Calculated properties

According to r²SCAN+rVV10, C19H14F3N3 [P-1, No. 2] has a mean Bader basin volume V_Bader of C of 9.4 Å³, a mean Bader basin volume V_Bader of H of 6.6 Å³, a mean Bader basin volume V_Bader of N of 13.9 Å³ and a mean Bader basin volume V_Bader of F of 15.3 Å³.
At the DFT (r2SCAN) level, BaAu3Ga [P4/nmm, No. 129] shows a mean Bader basin volume V_Bader of Ba of 25.7 Å³, a mean Bader basin volume V_Bader of Au of 25.9 Å³ and a mean Bader basin volume V_Bader of Ga of 15.0 Å³.
According to r²SCAN+U, Mn5Si3O12 [I41/a] has a mean Bader basin volume V_Bader of Mn of 9.0 Å³, a mean Bader basin volume V_Bader of Si of 2.9 Å³ and a mean Bader basin volume V_Bader of O of 12.8 Å³.
According to r²SCAN+U+rVV10, MnIn2SnBr6 [P21/c, No. 14] has a mean Bader basin volume V_Bader of Mn of 12.4 Å³, a mean Bader basin volume V_Bader of In of 29.7 Å³, a mean Bader basin volume V_Bader of Sn of 23.0 Å³ and a mean Bader basin volume V_Bader of Br of 35.9 Å³.